[MACE-MPA-0 (machine-learned potential)] ZnRu2Nb (space group Fm-3m, no. 225), same cell size and shape as WRu2Zn: shear modulus (Hill average) = 114.4 GPa, Young's modulus (Hill average) = 303.4 GPa, elastic constant C11 = 422.3 GPa, elastic constant C12 = 226.0 GPa, elastic constant C44 = 126.7 GPa, Poisson's ratio (Hill average) = 0.327
[MACE-MPA-0 (machine-learned potential)] ScZn2LiO4 (space group Ama2, no. 40): shear modulus (Hill average) = 40.82 GPa, Young's modulus (Hill average) = 108.5 GPa, highest zone-centre vibration of the computed cell = 607.4 cm⁻¹, energy relative to the I-42m order = 6.514 meV/atom, Poisson's ratio (Hill average) = 0.330, longitudinal speed of sound in a polycrystal = 6.254 km/s
[SevenNet-0 (machine-learned potential)] AlCoPtMn (space group F-43m, no. 216): shear modulus (Hill average) = 17.97 GPa, Young's modulus (Hill average) = 52.18 GPa, elastic constant C11 = 183.0 GPa, elastic constant C12 = 181.3 GPa, elastic constant C44 = 55.99 GPa, Poisson's ratio (Hill average) = 0.452
[Stillinger-Weber (force field)] Hg2Zn4S5Se (space group P3m1, no. 156): shear modulus (Hill average) = 25.28 GPa, Young's modulus (Hill average) = 68.70 GPa, elastic constant C11 = 118.7 GPa, elastic constant C12 = 63.06 GPa, elastic constant C13 = 61.59 GPa, elastic constant C33 = 121.7 GPa
[PET-OMat-S (machine-learned potential)] Ni3Pt2Co2 (space group R-3m, no. 166): shear modulus (Hill average) = 96.61 GPa, Young's modulus (Hill average) = 251.1 GPa, elastic constant C11 = 373.0 GPa, elastic constant C12 = 151.6 GPa, elastic constant C13 = 117.2 GPa, elastic constant C33 = 363.2 GPa
[r2SCAN] PdZrGe (space group Pnma, no. 62): shear modulus (Hill average) = 82.71 GPa, Young's modulus (Hill average) = 211.7 GPa, Poisson's ratio (Hill average) = 0.280, longitudinal speed of sound in a polycrystal = 5.567 km/s, transverse speed of sound in a polycrystal = 3.078 km/s, elastic Debye temperature = 396.0 K
[SevenNet-0 (machine-learned potential)] PbAu4Ca5 (space group P4/mmm, no. 123): shear modulus (Hill average) = 13.02 GPa, Young's modulus (Hill average) = 35.37 GPa, elastic constant C11 = 58.23 GPa, elastic constant C12 = 33.84 GPa, elastic constant C13 = 34.75 GPa, elastic constant C33 = 51.13 GPa
[MACE-MPA-0 (machine-learned potential)] GaCr6Ge (space group Pm-3, no. 200): shear modulus (Hill average) = 129.0 GPa, Young's modulus (Hill average) = 320.6 GPa, elastic constant C11 = 407.5 GPa, elastic constant C12 = 108.0 GPa, elastic constant C44 = 116.8 GPa, Poisson's ratio (Hill average) = 0.243
[SevenNet-l3i5 (machine-learned potential)] VHfAl2N4 (space group R3m, no. 160): shear modulus (Hill average) = 99.34 GPa, Young's modulus (Hill average) = 268.7 GPa, elastic constant C11 = 403.7 GPa, elastic constant C12 = 236.2 GPa, elastic constant C13 = 239.6 GPa, elastic constant C33 = 511.9 GPa
[PET-OMat-S (machine-learned potential)] NiSbSn (space group R-3m): shear modulus (Hill average) = 16.82 GPa, Young's modulus (Hill average) = 47.01 GPa, elastic constant C11 = 97.65 GPa, elastic constant C12 = 60.93 GPa, elastic constant C13 = 70.81 GPa, elastic constant C33 = 89.32 GPa
[PET-OMat-S (machine-learned potential)] V5Pd7 (space group C2/m): shear modulus (Hill average) = 74.08 GPa, Young's modulus (Hill average) = 194.5 GPa, Poisson's ratio (Hill average) = 0.313, longitudinal speed of sound in a polycrystal = 5.315 km/s, transverse speed of sound in a polycrystal = 2.774 km/s, elastic Debye temperature = 380.1 K
[PET-OMat-S (machine-learned potential)] Nb5Mn4Ni (space group P4/mmm): shear modulus (Hill average) = 64.10 GPa, Young's modulus (Hill average) = 173.6 GPa, elastic constant C11 = 325.1 GPa, elastic constant C12 = 122.7 GPa, elastic constant C13 = 151.0 GPa, elastic constant C33 = 280.7 GPa
[PET-MAD-S 1.6 (machine-learned potential)] ordered In0.4Al0.6As0.8P0.2 (space group I-4m2, no. 119): shear modulus (Hill average) = 35.06 GPa, Young's modulus (Hill average) = 89.17 GPa, elastic constant C11 = 119.0 GPa, elastic constant C12 = 27.60 GPa, elastic constant C13 = 49.11 GPa, elastic constant C33 = 96.57 GPa
[PET-OMAD-S (machine-learned potential)] BiYTl2S4 (space group Imma, no. 74): shear modulus (Hill average) = 20.46 GPa, Young's modulus (Hill average) = 54.59 GPa, highest zone-centre vibration of the computed cell = 264.7 cm⁻¹, energy relative to the P2/m order with 46% unlike pairs = 111.2 meV/atom, Poisson's ratio (Hill average) = 0.334, longitudinal speed of sound in a polycrystal = 3.430 km/s
[PBEsol] ordered Zr0.5Ti0.5PtSi (space group R3m, no. 160): shear modulus (Hill average) = 70.00 GPa, Young's modulus (Hill average) = 185.1 GPa, elastic constant C11 = 278.5 GPa, elastic constant C12 = 124.7 GPa, elastic constant C13 = 117.6 GPa
[LDA] GaCoGe (space group P4/nmm, no. 129) (remark: doubtful): shear modulus (Hill average) = 76.34 GPa, Young's modulus (Hill average) = 196.3 GPa, elastic constant C11 = 233.7 GPa, elastic constant C12 = 97.83 GPa, elastic constant C13 = 96.85 GPa, elastic constant C33 = 338.9 GPa